formula	space group	expt.	functional	mass density [g cm⁻³]	energy above the convex hull of competing phases [meV per atom]	cohesion energy [eV per atom]	electronic density of states at the Fermi level N(E_F) [per eV per atom]
LiC5	C2/m	-	DFT (r2SCAN)	2.24	18	6.62	0.16
CoU	I213	density = 15.37 g/cm³ (body-centered cubic)	DFT (r2SCAN)	16.10	-66	5.22	0.84